Computed values

B substituting for Si adjacent to B substituting for Si in sinoite (disilicon dinitride oxide) (lowest-energy configuration for each charge state) was studied in DFT-HSE06 (remark: the supercell may bias an open shell's anisotropy; not checked against measurements), where its change in charged-state formation energy at EF = VBM, q = -1, hydrostatic ΔV/V = -1.5% equals -214 meV, its change in charged-state formation energy at EF = VBM, q = -1, hydrostatic ΔV/V = +1.5% equals 236 meV, its change in defect formation energy at -2% biaxial strain in the (001) plane for charge state -1, with the Fermi level at the VBM equals -447 meV, its change in defect formation energy at +2% biaxial strain in the (001) plane for charge state -1, with the Fermi level at the VBM equals 597 meV, its ΔEf (q = -1, EF = E_VBM) at -1% strain under uniaxial stress along [100] equals -96 meV and its ΔEf (q = -1, EF = E_VBM) at +1% strain under uniaxial stress along [100] equals 95 meV.